Task: estimate the rev-vdW-DF2 result for ordered In₀.₅Ga₀.₅Te (P6̄m2, No. 187).
Answer: E_f -0.29 eV/atom